DFT results

the aqueous cleavage of the Si-N bond of Si(OSiH3)(NH2)2-NHSiH3 (a cluster model of silicon oxynitride) by water (helped by NH3) (3 further explicit waters, etchant at 1 mol/L, associative path) was studied in PBE0-D3(BJ)/SMD//B3LYP-D4 (remark: this method missed its lab check), where its G(INT4, adduct) − G(separated reactants) at 25 °C equals 37.8 kJ mol⁻¹, its G_rel of the 5th intermediate (adduct, T = 25 °C, referenced to separated reactants) equals 17.4 kJ mol⁻¹, its Gibbs energy of the sixth activated complex (Si-N cleavage) minus the summed Gibbs energies of the isolated reactants at 25 °C equals 25.5 kJ mol⁻¹ and its G(product complex) − G(separated reactants) at 25 °C equals -31.3 kJ mol⁻¹.
the aqueous-phase oxidation of GeF3-SnH3 (a cluster representing GeSn) at the Ge-Sn bond by the HO2⁻ ion (3 more waters included explicitly, 1 mol dm⁻³ etchant, oxidation proceeds stepwise) was studied in PBE0-D3(BJ)/SMD//B3LYP-D4 (remark: this method missed its lab check), where its Gibbs energy of the fourth intermediate relative to the separated reactants (with the bond broken and nothing in its place, 25 °C) equals -33.8 kJ/mol, its Gibbs energy of the fifth transition state relative to the separated reactants (Ge-O forms, O-O breaks and H transfer, 25 °C) equals 22.8 kJ/mol and its G(product complex) − G(separated reactants) at 25 °C equals -393.7 kJ mol⁻¹.